DFT results

Calculations on gaseous RuO2F2⁻ (doublet, anion of: difluorodioxoruthenium) with B2GP-PLYP-D3(BJ)//ωB97X-D3(BJ) yield an electronic energy of the quartet relative to the doublet of 0.29 eV.
Calculations on gaseous MoMe(CO)2 (name: dicarbonyl(methyl)molybdenum) with PBE0-D3(BJ)//ωB97X-D3(BJ) yield an electronic energy of the quartet relative to the doublet of 0.45 eV.
With B2GP-PLYP-D3(BJ)//ωB97X-D3(BJ), we obtain for gaseous MoCp(NH2)⁻ (doublet, anion of: amido(cyclopentadienyl)molybdenum) (remark: spin-contaminated; an electronic state is unsure) an electronic energy of the quartet relative to the doublet of 0.06 eV.
Calculations on gaseous WMe4⁻ (doublet, anion of: tetramethyltungsten) with PBE0-D3(BJ)//ωB97X-D3(BJ) yield an electronic energy of the quartet relative to the doublet of 0.27 eV.
With r2SCAN-D4//ωB97X-D3(BJ), we obtain for gaseous TaEtCl2⁻ (doublet, anion of: dichloro(ethyl)tantalum) (remark: a ground state's spin is unsure) an electronic energy of the quartet relative to the doublet of -0.05 eV.
Calculations on gaseous Co(MeCp)2 (name: bis(methylcyclopentadienyl)cobalt) with ωB97M-V//ωB97X-D3(BJ) yield an electronic energy of the quartet relative to the doublet of 0.20 eV.
With r2SCAN-D4//ωB97X-D3(BJ), we obtain for gaseous Rh(O2CH)⁺ (doublet, cation of: (formato)rhodium) an electronic energy of the quartet relative to the doublet of 0.19 eV.
Calculations on gaseous RuFCl3⁺ (doublet, cation of: trichlorofluororuthenium) with ωB97M-V//ωB97X-D3(BJ) yield an electronic energy of the quartet relative to the doublet of 0.29 eV.
With PBE0-D3(BJ)//ωB97X-D3(BJ), we obtain for gaseous Nb(OEt)3⁻ (doublet, anion of: triethoxoniobium) (remark: the ion is at best metastable) an electronic energy of the quartet relative to the doublet of 0.00 eV.
With B2GP-PLYP-D3(BJ)//ωB97X-D3(BJ), we obtain for gaseous RhMe⁺ (doublet, cation of: methylrhodium) (remark: spin-contaminated) an electronic energy of the quartet relative to the doublet of 0.11 eV.
With PBE0-D3(BJ)//ωB97X-D3(BJ), we obtain for gaseous Ir(OH)2 (name: dihydroxoiridium) (remark: a ground state's spin is unsure) an electronic energy of the quartet relative to the doublet of 0.04 eV.
Calculations on gaseous ZrEt (name: ethylzirconium) with PBE0-D3(BJ)//ωB97X-D3(BJ) (remark: a ground state's spin is unsure) yield an electronic energy of the quartet relative to the doublet of -0.11 eV.
With PBE0-D3(BJ)//ωB97X-D3(BJ), we obtain for gaseous Rh(NMe2)3⁺ (doublet, cation of: tris(dimethylamido)rhodium) (remark: a structure keeps a stray imaginary mode) an electronic energy of the quartet relative to the doublet of 0.67 eV.
With ωB97M-V//ωB97X-D3(BJ), we obtain for gaseous Ru(allyl)I⁺ (doublet, cation of: (allyl)iodoruthenium) (remark: a ground state's spin is unsure) an electronic energy of the quartet relative to the doublet of 0.02 eV.
Calculations on gaseous Mo(MeCp)(CO)2 (name: dicarbonyl(methylcyclopentadienyl)molybdenum) with r2SCAN-D4//ωB97X-D3(BJ) yield an electronic energy of the quartet relative to the doublet of 0.24 eV.
Calculations on gaseous Ti(C5Me5)(OMe)⁻ (doublet, anion of: methoxo(pentamethylcyclopentadienyl)titanium) with B2GP-PLYP-D3(BJ)//ωB97X-D3(BJ) (remark: a ground state's spin is unsure; spin-contaminated; an electronic state is unsure; more diffuse functions might bind the anion more) yield an electronic energy of the quartet relative to the doublet of 0.08 eV.
Calculations on gaseous ZrCp(NH2)⁻ (doublet, anion of: amido(cyclopentadienyl)zirconium) with r2SCAN-D4//ωB97X-D3(BJ) (remark: a ground state's spin is unsure) yield an electronic energy of the quartet relative to the doublet of -0.05 eV.
Calculations on gaseous WO2⁻ (doublet, anion of: tungsten dioxide) with PBE0-D3(BJ)//ωB97X-D3(BJ) yield an electronic energy of the quartet relative to the doublet of 0.07 eV.
Calculations on gaseous Ti(NEt2)2⁻ (doublet, anion of: bis(diethylamido)titanium) with ωB97M-V//ωB97X-D3(BJ) yield an electronic energy of the quartet relative to the doublet of 0.28 eV.
Calculations on gaseous Co(CO) (name: carbonylcobalt) with B2GP-PLYP-D3(BJ)//ωB97X-D3(BJ) yield an electronic energy of the quartet relative to the doublet of 0.11 eV.
With r2SCAN-D4//ωB97X-D3(BJ), we obtain for gaseous Mo(CO)3(PH3)⁺ (doublet, cation of: tricarbonyl(phosphine)molybdenum) an electronic energy of the quartet relative to the doublet of 0.50 eV.
With ωB97M-V//ωB97X-D3(BJ), we obtain for gaseous Re(OH)4 (name: tetrahydroxorhenium) an electronic energy of the quartet relative to the doublet of 0.30 eV.